DFT results

When tetragonal MnFe7 (I4/mmm, no. 139) is calculated with GGA-PBEsol, the transverse speed of sound in a polycrystal is 3.618 km/s and the elastic Debye temperature is 543.8 K.

We ran PET-OMAD-S (machine-learned potential) on orthorhombic HfTi5CuTe2 (Amm2, no. 38) and found that its transverse speed of sound in a polycrystal is 2.763 km/s and its elastic Debye temperature is 352.1 K.

When orthorhombic ZrTi3W2Si4 (Amm2, no. 38) is calculated with PET-OMAD-S (machine-learned potential), the transverse speed of sound in a polycrystal is 3.755 km/s and the elastic Debye temperature is 502.7 K.

We ran MACE-MPA-0+D3(BJ) (machine-learned potential) on triclinic Cd2Hg4Se3S3 (P1, no. 1) and found that its transverse speed of sound in a polycrystal is 1.293 km/s and its elastic Debye temperature is 144.1 K.

When Li3PS3O (Cm) is calculated with GGA-PBEsol, the transverse speed of sound in a polycrystal is 2.858 km/s and the elastic Debye temperature is 371.5 K.

When triclinic Ag3AuO6 (P1, no. 1) is calculated with SevenNet-l3i5 (machine-learned potential), the transverse speed of sound in a polycrystal is 1.929 km/s and the elastic Debye temperature is 269.1 K.

When orthorhombic NbAu (Cmme, no. 67) is calculated with GGA-PBEsol, the transverse speed of sound in a polycrystal is 1.604 km/s and the elastic Debye temperature is 209.9 K.

We ran GGA-PBEsol on Co4Pt4Ni (I4/mmm) and found that its transverse speed of sound in a polycrystal is 2.592 km/s and its elastic Debye temperature is 370.4 K.

We ran PET-MAD-S 1.6 (machine-learned potential) on Ba6Sr5CaMg4 (C2/m) and found that its transverse speed of sound in a polycrystal is 1.665 km/s and its elastic Debye temperature is 149.1 K.

When Sr3YPd4 (Cm) is calculated with PET-MAD-S 1.6 (machine-learned potential), the transverse speed of sound in a polycrystal is 1.732 km/s and the elastic Debye temperature is 196.0 K.

We ran LDA on orthorhombic CaMgC3 (Pmn21, no. 31) and found that its transverse speed of sound in a polycrystal is 3.433 km/s and its elastic Debye temperature is 475.7 K.

We ran r²SCAN on tetragonal RuIrO4 (I41md, no. 109) and found that its transverse speed of sound in a polycrystal is 3.384 km/s and its elastic Debye temperature is 516.4 K.

We ran r²SCAN on Zr3TiNb2Sb2 (I4mm) and found that its transverse speed of sound in a polycrystal is 2.858 km/s and its elastic Debye temperature is 347.2 K.

We ran LDA+U on hexagonal FrCsMn2Br6 (P-6m2, no. 187) (remark: not the ground state) and found that its transverse speed of sound in a polycrystal is 1.254 km/s and its elastic Debye temperature is 134.4 K.

When orthorhombic AgAuCu12Ga2 (Imm2, no. 44) is calculated with PET-MAD-S 1.6 (machine-learned potential), the transverse speed of sound in a polycrystal is 2.147 km/s and the elastic Debye temperature is 308.2 K.

When monoclinic Ba2Mg2Au2SiGe3 (C2, no. 5) is calculated with PET-MAD-S 1.6 (machine-learned potential), the transverse speed of sound in a polycrystal is 2.401 km/s and the elastic Debye temperature is 279.0 K.

When orthorhombic Zr4Cu2Au2AlGa3 (Cmm2, no. 35) is calculated with MACE-MPA-0 (machine-learned potential), the transverse speed of sound in a polycrystal is 2.223 km/s and the elastic Debye temperature is 275.1 K.

We ran MACE-MPA-0 (machine-learned potential) on orthorhombic Ni4Cu2Ag2In3Sn (Imm2, no. 44) and found that its transverse speed of sound in a polycrystal is 1.955 km/s and its elastic Debye temperature is 249.6 K.

We ran PET-OMat-S (machine-learned potential) on monoclinic ordered HfTe0.5Se0.5 (Pc, no. 7) and found that its transverse speed of sound in a polycrystal is 2.389 km/s and its elastic Debye temperature is 284.1 K.

When orthorhombic ordered InTe0.5S0.5 (Pmn21, no. 31) is calculated with GGA-PBEsol, the transverse speed of sound in a polycrystal is 1.736 km/s and the elastic Debye temperature is 190.4 K.

When triclinic ZnCd3Ge4N8 (P1, no. 1) is calculated with SevenNet-0 (machine-learned potential), the transverse speed of sound in a polycrystal is 3.179 km/s and the elastic Debye temperature is 448.4 K.

We ran PET-OMat-S (machine-learned potential) on orthorhombic Zr5Ta3Rh (Imm2, no. 44) and found that its transverse speed of sound in a polycrystal is 1.474 km/s and its elastic Debye temperature is 183.0 K.

When monoclinic PdPt3Si4 (Pm, no. 6) is calculated with r²SCAN, the transverse speed of sound in a polycrystal is 2.612 km/s and the elastic Debye temperature is 353.1 K.

When Y5AgSe3S (Cm) is calculated with PET-MAD-S 1.6 (machine-learned potential), the transverse speed of sound in a polycrystal is 2.377 km/s and the elastic Debye temperature is 274.4 K.